DFT results

| formula | space group | theory | result |
|---|---|---|---|
| AgSF6 | Fm-3m, No. 225 | DFT (r2SCAN) | ΔE_f -1.4 eV per atom |
| SnMo3S7Te | P3m1, No. 156 | LDA (VWN) | D(E) averaged from about 0.4 eV below to about 0.4 eV above E_F 0.103 states/eV per atom |